Relaxed structures from a DFT study of interstitial H at the threading mixed (a+c) dislocation in AlN (P63mc)

They can include metastable forms and reference structures, such as a clean host or a free molecule. Learned potentials proposed many of the starting structures, and made any amorphous part.

The defect in the dipole's cell (Al336HN336, charge -1), relaxed in r2SCAN:
673
Lattice="18.421 -18.8895 1.8583 18.7425 18.8895 -2.6399 0 0 9.9566" pbc="T T T"
N 22.896 11.657 -1.531
Al 27.485 7.228 -1.392
N 19.83 11.708 -1.408
N 16.689 11.783 -1.446
Al 25.936 9.85 -1.256
N 21.579 14.38 -1.256
N 15.305 14.624 -1.266
Al 13.486 9.971 -1.186
N 18.503 14.437 -1.206
Al 24.432 7.204 -1.072
Al 26.068 4.57 -1.038
Al 15.103 7.224 -1.015
Al 22.872 9.872 -0.99
Al 24.463 12.519 -1.004
Al 18.251 7.23 -0.889
Al 21.362 7.206 -0.908
Al 19.78 9.905 -0.884
Al 16.638 9.953 -0.944
Al 15.12 12.761 -0.914
N 20.416 17.111 -0.94
N 17.346 17.196 -0.893
Al 27.889 2.007 -0.775
Al 16.828 4.527 -0.808
Al 19.952 4.525 -0.776
Al 23.033 4.518 -0.845
Al 18.298 12.622 -0.765
Al 21.408 12.574 -0.803
Al 24.837 1.843 -0.687
Al 34.491 0.996 -0.592
Al 31.39 1.231 -0.644
Al 18.673 1.826 -0.589
Al 21.759 1.821 -0.615
Al 29.567 -0.539 -0.512
Al 20.098 15.296 -0.542
Al 16.995 15.367 -0.544
Al 26.63 -0.815 -0.429
N 31.877 4.674 -0.261
Al 18.938 18.026 -0.218
Al 28.41 -3.489 -0.054
Al 9.445 0.455 -0.069
Al 33.414 3.7 -0.056
N 7.092 4.404 -0.018
Al 6.56 0.778 0.065
Al 3.504 0.869 0.085
H 30.636 -3.956 0.182
Al 13.175 -3.681 0.24
N 8.821 7.074 0.277
Al 30.252 -6.243 0.423
Al 5.43 3.534 0.395
N 29.002 4.616 0.362
N 10.369 9.863 0.396
N 10.375 4.264 0.468
N 27.443 7.237 0.488
N 8.724 -4.673 0.647
Al 8.622 3.431 0.598
N 11.962 7.113 0.627
N 25.9 9.873 0.628
Al 11.764 -6.377 0.721
Al 7.185 6.195 0.689
N 13.517 9.961 0.731
N 7.173 -7.282 0.806
Al 30.574 3.82 0.779
N 26.056 4.55 0.843
N 24.415 7.205 0.815
Al 29.023 6.379 0.91
N 15.122 7.205 0.898
N 22.853 9.885 0.902
N 24.42 12.556 0.883
Al 10.252 -9.027 0.992
Al 10.276 -3.879 1.013
N 13.675 4.415 0.951
N 23.043 4.505 1.048
Al 10.361 6.122 1.021
N 18.265 7.217 1.015
N 21.364 7.201 0.987
N 16.66 9.94 0.962
N 19.781 9.907 1.016
N 15.172 12.746 1.005
N 32.708 -1.528 1.083
N 27.93 1.938 1.112
N 16.85 4.504 1.1
N 19.97 4.51 1.125
Al 27.473 8.994 1.055
N 18.305 12.631 1.139
N 21.386 12.597 1.094
Al 8.744 -6.421 1.217
N 5.834 -4.58 1.184
N 31.391 1.438 1.244
N 24.861 1.818 1.213
Al 11.93 8.98 1.151
N 34.509 1.093 1.303
N 12.501 1.614 1.323
N 15.602 1.768 1.306
N 18.694 1.807 1.313
N 21.78 1.804 1.285
Al 25.983 6.336 1.32
Al 13.502 11.83 1.305
N 29.561 -0.553 1.363
Al 27.628 3.729 1.401
Al 13.553 6.267 1.399
Al 15.066 9.043 1.444
Al 24.409 8.978 1.382
N 20.097 15.335 1.356
N 17.09 15.398 1.358
N 7.805 -1.972 1.508
N 20.506 -0.904 1.515
N 23.582 -0.901 1.488
N 26.645 -0.846 1.465
Al 12.158 3.445 1.53
Al 22.926 6.303 1.547
N 4.745 -1.835 1.625
N 11.319 -1.332 1.634
N 14.346 -0.992 1.633
N 17.427 -0.913 1.56
Al 24.614 3.626 1.639
Al 16.707 6.327 1.588
Al 19.833 6.318 1.632
Al 18.214 9.025 1.583
Al 21.33 8.99 1.562
Al 22.917 11.647 1.557
Al 16.689 11.743 1.605
N 22.323 -14.392 1.72
N 19.21 -14.336 1.749
Al 7.393 -3.753 1.743
N 19.219 -3.61 1.741
N 22.298 -3.618 1.703
N 25.392 -3.602 1.733
Al 34.324 -0.734 1.699
Al 15.317 3.591 1.707
Al 21.544 3.613 1.745
Al 19.835 11.687 1.671
N 18.923 18.075 1.678
N 28.485 -3.501 1.832
Al 32.356 -3.289 1.753
Al 31.326 -0.512 1.812
N 9.418 0.486 1.793
Al 18.444 3.621 1.767
N 33.386 3.8 1.818
Al 21.589 14.355 1.829
N 16.152 -14.268 1.917
N 20.924 -11.69 1.875
N 24.067 -11.749 1.919
N 22.529 -9.028 1.917
N 20.914 -6.318 1.858
N 24.025 -6.332 1.873
N 16.161 -3.63 1.861
Al 23.363 0.915 1.92
Al 26.464 0.981 1.861
Al 29.551 1.337 1.923
Al 18.546 14.404 1.873
Al 15.523 14.501 1.898
Al 18.847 -17.972 1.989
N 17.83 -11.644 1.988
N 25.666 -9.053 2.017
N 19.417 -8.993 1.957
N 17.828 -6.306 1.958
N 27.157 -6.295 2.008
Al 4.41 -3.644 2.002
N 6.569 0.818 1.954
Al 14.125 0.84 2.005
N 3.525 0.901 1.983
Al 17.191 0.904 1.982
Al 20.273 0.91 1.961
N 16.335 -8.978 2.141
N 13.149 -3.758 2.106
Al 28.27 -1.666 2.14
Al 33.032 2.02 2.082
Al 20.41 17.08 2.141
Al 20.732 -15.296 2.234
N 14.77 -6.341 2.191
Al 19.003 -1.799 2.196
Al 22.082 -1.801 2.158
Al 25.171 -1.774 2.15
Al 11.177 0.525 2.176
Al 17.352 17.153 2.18
Al 17.665 -15.252 2.327
N 14.765 -11.607 2.271
N 30.305 -6.259 2.316
Al 15.939 -1.82 2.279
Al 9.49 -1.482 2.338
Al 6.357 -1.018 2.293
N 5.453 3.569 2.301
Al 22.465 -12.623 2.425
Al 17.724 -4.504 2.448
Al 20.784 -4.508 2.358
Al 23.878 -4.508 2.358
Al 12.897 -1.968 2.398
Al 3.264 -0.921 2.362
Al 19.368 -12.581 2.465
Al 20.969 -9.907 2.507
Al 24.084 -9.943 2.534
N 13.262 -8.976 2.464
Al 19.388 -7.201 2.518
Al 22.479 -7.22 2.47
Al 25.605 -7.219 2.546
Al 27.006 -4.447 2.458
N 8.639 3.437 2.49
Al 17.891 -9.88 2.627
N 11.714 -6.346 2.599
N 30.426 3.729 2.556
N 7.21 6.213 2.598
Al 16.314 -12.537 2.666
N 11.725 -11.604 2.691
Al 27.22 -9.975 2.712
Al 16.335 -7.203 2.697
Al 14.712 -4.551 2.657
Al 30.206 -4.344 2.682
Al 8.198 1.596 2.654
Al 5.119 1.742 2.67
Al 2.04 1.807 2.688
Al 28.739 -7.179 2.783
N 10.152 -3.663 2.782
N 28.955 6.36 2.791
Al 14.835 -9.857 2.897
N 10.204 -9.002 2.873
Al 31.962 4.625 2.852
N 10.414 6.119 2.944
N 27.422 8.975 2.939
Al 13.293 -7.213 3.022
Al 7.096 4.37 3.046
Al 13.294 -12.492 3.068
N 8.692 -6.367 3.095
Al 11.707 -4.558 3.113
N 11.966 8.954 3.069
N 25.928 6.306 3.207
N 13.548 11.802 3.222
Al 11.786 -9.863 3.285
N 27.525 3.662 3.268
N 13.583 6.245 3.31
Al 8.794 7.072 3.34
N 24.371 8.963 3.271
N 12.141 3.451 3.422
N 22.886 6.279 3.442
N 15.091 9.027 3.356
N 22.901 11.654 3.447
Al 10.264 -7.256 3.464
N 24.549 3.587 3.532
Al 29.09 4.613 3.474
N 16.706 6.308 3.495
N 19.812 6.297 3.533
N 18.222 9.013 3.488
N 21.314 8.983 3.458
Al 10.353 9.88 3.464
N 16.725 11.732 3.516
N 7.3 -3.667 3.607
N 32.663 -3.151 3.623
N 34.376 -0.623 3.579
N 15.297 3.566 3.614
N 21.498 3.581 3.645
Al 10.414 4.295 3.551
Al 27.485 7.229 3.586
N 19.842 11.698 3.57
N 31.357 -0.474 3.672
N 18.412 3.593 3.671
Al 11.943 7.129 3.686
Al 25.937 9.85 3.722
N 21.597 14.376 3.724
Al 8.848 -4.631 3.763
N 23.315 0.877 3.821
N 26.419 0.939 3.764
N 29.52 1.297 3.812
Al 13.485 9.965 3.785
N 15.531 14.443 3.78
N 18.552 14.424 3.78
N 18.868 -17.93 3.889
Al 7.224 -7.267 3.902
N 4.361 -3.597 3.892
N 14.099 0.803 3.9
N 17.156 0.869 3.881
N 20.23 0.876 3.862
Al 26.068 4.569 3.941
Al 24.433 7.203 3.906
N 28.26 -1.705 4.039
N 33.037 2.077 3.97
Al 13.651 4.461 4.012
Al 15.104 7.218 3.963
Al 16.654 9.924 4.037
Al 22.874 9.871 3.989
Al 24.466 12.519 3.974
N 20.428 17.105 4.044
N 20.75 -15.265 4.135
N 18.963 -1.832 4.095
N 22.046 -1.833 4.059
N 25.145 -1.806 4.054
Al 32.805 -1.434 4.134
N 11.159 0.553 4.051
Al 23.034 4.517 4.134
Al 18.255 7.221 4.09
Al 21.364 7.203 4.07
Al 19.785 9.898 4.095
Al 15.165 12.644 4.086
N 17.355 17.172 4.091
N 17.672 -15.206 4.219
N 15.898 -1.86 4.175
N 9.435 -1.378 4.239
N 6.307 -0.962 4.194
Al 27.885 2.01 4.211
Al 16.829 4.525 4.171
Al 19.954 4.523 4.203
Al 18.309 12.608 4.208
Al 21.413 12.571 4.175
N 22.475 -12.6 4.327
Al 5.856 -4.604 4.281
N 17.681 -4.533 4.34
N 20.753 -4.531 4.256
N 23.863 -4.53 4.263
N 12.879 -2.024 4.276
N 3.226 -0.871 4.261
Al 31.394 1.278 4.35
Al 24.841 1.84 4.292
N 19.366 -12.556 4.36
N 20.961 -9.898 4.406
N 24.091 -9.939 4.441
N 19.36 -7.21 4.413
N 22.466 -7.228 4.372
N 27.009 -4.472 4.37
Al 29.613 -0.536 4.447
Al 34.541 1.057 4.408
Al 12.503 1.683 4.394
Al 15.586 1.8 4.38
Al 18.674 1.825 4.389
Al 21.761 1.819 4.363
Al 20.118 15.29 4.444
N 17.868 -9.87 4.519
N 25.61 -7.233 4.457
N 14.649 -4.587 4.54
Al 26.66 -0.824 4.546
N 8.151 1.661 4.544
Al 17.061 15.342 4.479
Al 17.383 -17.014 4.617
N 16.297 -12.505 4.551
N 27.243 -9.987 4.627
N 16.291 -7.215 4.585
N 30.154 -4.423 4.6
Al 7.755 -2.047 4.608
Al 17.414 -0.889 4.638
Al 20.492 -0.887 4.592
Al 23.575 -0.883 4.566
N 5.085 1.79 4.568
N 2.01 1.854 4.586
N 28.765 -7.206 4.693
Al 4.722 -1.868 4.703
Al 11.291 -1.212 4.73
Al 14.335 -0.948 4.709
N 31.876 4.692 4.718
Al 19.248 -14.365 4.831
Al 22.344 -14.419 4.795
N 14.796 -9.857 4.782
Al 19.212 -3.593 4.821
Al 22.292 -3.601 4.779
Al 25.4 -3.577 4.809
Al 18.94 18.021 4.753
N 13.251 -12.488 4.945
N 13.234 -7.238 4.905
Al 20.912 -6.305 4.936
Al 24.019 -6.315 4.946
Al 16.163 -3.604 4.947
Al 28.586 -3.514 4.936
Al 9.447 0.455 4.908
Al 33.416 3.727 4.927
Al 16.212 -14.302 5.01
Al 24.064 -11.756 4.989
Al 20.94 -11.7 4.954
Al 19.43 -8.989 5.039
Al 22.528 -9.023 4.992
Al 17.836 -6.293 5.042
N 11.62 -4.637 4.981
Al 6.565 0.779 5.044
N 7.095 4.407 4.961
Al 17.866 -11.656 5.075
Al 25.654 -9.043 5.085
Al 27.153 -6.271 5.076
Al 3.513 0.871 5.064
N 11.737 -9.88 5.166
Al 16.364 -8.975 5.23
Al 13.176 -3.681 5.218
N 10.204 -7.285 5.343
Al 14.792 -6.321 5.286
N 28.984 4.632 5.335
N 8.825 7.08 5.256
Al 14.822 -11.624 5.364
Al 30.299 -6.142 5.354
Al 5.433 3.535 5.373
N 10.375 4.264 5.446
N 10.382 9.878 5.375
N 27.438 7.243 5.466
Al 13.306 -8.987 5.559
N 8.727 -4.673 5.624
Al 8.623 3.432 5.577
N 11.96 7.111 5.604
N 25.897 9.877 5.607
Al 11.764 -6.376 5.699
Al 7.187 6.199 5.667
N 13.508 9.948 5.706
Al 11.782 -11.628 5.79
N 7.176 -7.282 5.783
Al 30.56 3.869 5.752
N 26.056 4.549 5.823
N 24.414 7.206 5.793
Al 32.479 -3.319 5.919
N 13.675 4.414 5.929
Al 29.016 6.391 5.89
N 15.121 7.202 5.877
N 16.661 9.936 5.947
N 22.851 9.888 5.881
N 24.415 12.559 5.862
Al 10.253 -9.026 5.97
Al 10.278 -3.878 5.992
N 32.743 -1.455 6.007
N 23.043 4.506 6.027
Al 10.36 6.122 6
N 18.266 7.217 5.995
N 21.363 7.203 5.966
Al 27.469 8.999 6.035
N 19.778 9.91 5.996
N 15.143 12.665 5.99
N 27.933 1.936 6.098
N 16.85 4.503 6.079
N 19.97 4.51 6.104
Al 11.928 8.974 6.132
N 18.284 12.63 6.113
N 21.376 12.6 6.072
Al 8.745 -6.42 6.195
N 5.84 -4.581 6.162
N 31.413 1.399 6.249
N 24.864 1.817 6.191
N 29.592 -0.575 6.33
N 34.534 1.077 6.313
N 12.501 1.614 6.302
N 15.602 1.768 6.284
N 18.695 1.807 6.292
N 21.782 1.804 6.264
Al 25.981 6.337 6.298
Al 13.488 11.8 6.282
N 20.038 15.329 6.342
N 26.662 -0.852 6.444
Al 27.629 3.73 6.384
Al 13.552 6.266 6.378
Al 15.064 9.041 6.421
Al 24.406 8.98 6.361
N 16.93 15.377 6.366
N 17.371 -16.949 6.515
N 7.807 -1.973 6.487
N 17.428 -0.913 6.538
N 20.509 -0.904 6.493
N 23.589 -0.901 6.466
Al 12.158 3.445 6.508
Al 22.925 6.304 6.526
Al 21.327 8.993 6.541
Al 22.91 11.652 6.535
N 4.75 -1.837 6.604
N 11.32 -1.333 6.612
N 14.347 -0.992 6.611
Al 24.614 3.625 6.616
Al 16.707 6.327 6.567
Al 19.833 6.318 6.611
Al 18.212 9.025 6.565
Al 16.677 11.746 6.602
Al 19.823 11.695 6.648
N 18.879 18.064 6.65
N 22.327 -14.39 6.698
N 19.218 -14.327 6.727
Al 7.396 -3.753 6.722
N 19.222 -3.61 6.719
N 22.309 -3.617 6.68
N 25.423 -3.598 6.713
Al 34.329 -0.753 6.697
Al 15.317 3.591 6.686
Al 18.445 3.621 6.745
Al 21.544 3.613 6.724
Al 15.211 14.495 6.706
N 20.918 -6.317 6.836
N 16.162 -3.63 6.839
Al 31.349 -0.532 6.814
N 9.419 0.486 6.771
Al 26.467 0.977 6.837
N 33.389 3.798 6.796
Al 21.555 14.359 6.809
N 16.159 -14.256 6.897
N 20.928 -11.686 6.853
N 24.07 -11.746 6.897
N 19.419 -8.99 6.935
N 22.532 -9.026 6.895
N 17.829 -6.305 6.936
N 24.033 -6.329 6.851
N 28.616 -3.509 6.855
N 6.572 0.817 6.933
Al 20.274 0.91 6.939
Al 23.365 0.914 6.897
Al 29.563 1.322 6.885
Al 18.455 14.402 6.855
Al 18.865 -17.961 6.965
N 17.833 -11.64 6.966
N 25.671 -9.047 6.995
N 27.173 -6.29 6.985
Al 4.418 -3.645 6.982
Al 14.125 0.84 6.983
N 3.529 0.899 6.962
Al 17.191 0.904 6.96
N 16.336 -8.976 7.119
N 13.149 -3.757 7.084
Al 22.086 -1.8 7.135
Al 25.179 -1.772 7.126
Al 28.289 -1.667 7.109
Al 33.039 2.015 7.05
Al 20.381 17.08 7.117
Al 20.738 -15.293 7.212
N 14.766 -11.601 7.249
N 14.771 -6.34 7.169
Al 19.005 -1.798 7.174
Al 11.177 0.525 7.155
Al 17.306 17.134 7.166
Al 17.676 -15.234 7.309
N 30.358 -6.186 7.282
Al 20.789 -4.507 7.335
Al 23.893 -4.505 7.331
Al 15.94 -1.82 7.257
Al 9.49 -1.482 7.317
Al 6.358 -1.018 7.272
Al 3.267 -0.922 7.342
N 5.454 3.569 7.28
Al 19.372 -12.575 7.444
Al 22.468 -12.62 7.404
N 13.262 -8.973 7.442
Al 22.483 -7.217 7.447
Al 17.726 -4.503 7.426
Al 27.048 -4.443 7.412
Al 12.897 -1.968 7.376
Al 20.971 -9.904 7.485
Al 24.088 -9.94 7.512
Al 19.39 -7.199 7.496
Al 25.615 -7.213 7.523
N 8.64 3.437 7.469
N 30.424 3.729 7.521
Al 16.316 -12.527 7.645
Al 17.893 -9.876 7.606
N 11.712 -6.345 7.577
Al 14.713 -4.551 7.635
Al 8.199 1.595 7.632
Al 5.121 1.741 7.648
N 7.21 6.211 7.575
N 11.722 -11.598 7.67
Al 27.227 -9.965 7.687
Al 16.336 -7.201 7.676
Al 28.767 -7.148 7.729
Al 2.043 1.805 7.666
Al 30.322 -4.327 7.753
N 10.149 -3.663 7.762
Al 31.964 4.617 7.831
N 28.955 6.359 7.771
Al 14.835 -9.852 7.875
N 10.202 -8.999 7.851
N 32.108 -3.484 7.851
N 10.414 6.119 7.922
N 27.422 8.975 7.918
Al 13.294 -12.477 8.049
Al 13.292 -7.21 8
Al 7.096 4.369 8.024
N 8.689 -6.365 8.074
Al 11.705 -4.557 8.092
N 11.963 8.957 8.051
N 25.927 6.306 8.185
N 24.369 8.964 8.25
N 13.517 11.813 8.201
Al 11.784 -9.857 8.263
N 27.529 3.663 8.25
N 13.583 6.247 8.288
Al 8.793 7.07 8.317
N 15.086 9.036 8.332
Al 10.261 -7.253 8.443
N 12.141 3.451 8.401
N 22.885 6.281 8.421
N 21.309 8.987 8.437
Al 10.342 9.871 8.439
N 24.549 3.588 8.509
Al 10.414 4.295 8.53
Al 29.097 4.611 8.458
N 16.705 6.311 8.472
N 19.809 6.302 8.512
N 18.21 9.029 8.468
N 7.291 -3.666 8.588
N 34.238 -0.759 8.583
N 15.297 3.567 8.592
N 18.411 3.595 8.649
N 21.496 3.583 8.623
Al 8.842 -4.63 8.743
N 31.312 -0.569 8.691
N 26.414 0.941 8.74
Al 11.943 7.13 8.666
N 20.228 0.877 8.84
N 23.312 0.879 8.799
N 29.518 1.272 8.771
N 18.876 -17.934 8.867
Al 7.22 -7.264 8.882
N 4.34 -3.597 8.873
N 14.099 0.803 8.878
N 17.155 0.869 8.859
N 33.018 2.047 8.927
N 22.038 -1.833 9.036
N 25.128 -1.807 9.029
N 28.22 -1.71 9.016
N 11.158 0.553 9.03
Al 13.651 4.462 8.99
N 20.752 -15.267 9.114
N 18.96 -1.832 9.072
Al 32.65 -1.688 9.122
N 17.676 -15.208 9.203
N 20.746 -4.533 9.233
N 23.841 -4.535 9.234
N 15.897 -1.86 9.153
N 9.432 -1.378 9.218
N 6.298 -0.962 9.174
N 3.207 -0.874 9.24
N 19.367 -12.557 9.339
N 22.475 -12.601 9.305
N 22.461 -7.231 9.35
Al 5.843 -4.601 9.261
N 17.678 -4.534 9.318
N 26.945 -4.493 9.316
N 12.878 -2.024 9.254
N 20.959 -9.9 9.384
N 24.088 -9.942 9.418
N 19.358 -7.211 9.391
N 25.599 -7.24 9.433
Al 12.502 1.683 9.372
Al 15.586 1.801 9.359
N 16.298 -12.505 9.53
N 17.867 -9.871 9.497
N 14.648 -4.588 9.518
Al 23.564 -0.881 9.545
N 8.148 1.659 9.523
N 5.078 1.788 9.546
Al 17.395 -17.016 9.602
N 27.239 -9.99 9.602
N 16.29 -7.215 9.564
N 28.748 -7.215 9.648
N 29.953 -4.5 9.575
Al 7.749 -2.045 9.587
Al 17.412 -0.888 9.616
Al 20.487 -0.886 9.571
N 1.995 1.847 9.565
Al 4.709 -1.867 9.682
Al 11.29 -1.212 9.708
Al 14.333 -0.948 9.687
Al 19.251 -14.365 9.812
Al 22.345 -14.42 9.773
N 14.795 -9.858 9.76
Al 19.207 -3.593 9.799
Al 22.279 -3.601 9.757
Al 25.361 -3.581 9.783
N 13.251 -12.491 9.926
Al 20.94 -11.7 9.933
N 13.234 -7.238 9.884
Al 20.909 -6.306 9.914
Al 24.01 -6.318 9.923
Al 16.161 -3.604 9.926
Al 16.214 -14.303 9.989
Al 24.063 -11.758 9.967
Al 19.429 -8.99 10.018
Al 22.526 -9.024 9.97
Al 17.835 -6.294 10.021
N 11.62 -4.637 9.959
Al 17.866 -11.656 10.054
N 11.736 -9.88 10.144
Al 25.649 -9.048 10.063
Al 27.131 -6.281 10.052
Al 16.363 -8.976 10.209
Al 14.822 -11.625 10.344
N 10.203 -7.284 10.322
Al 14.792 -6.321 10.264
Al 13.306 -8.987 10.537
Al 11.783 -11.629 10.769
N 17.34 -16.985 11.494
